Task: estimate the HISS result for Cu on Si's site with added H near the interface of SiO2 on Si(001) (3.6 Å into the Si from interface 1) (remark: one site in one model; shallow levels aren't counted).
Answer: most stable defect charge state with the Fermi energy at the top of the silicon valence band 0.00 e and stable charge state with the Fermi level at the conduction band minimum of Si -2 e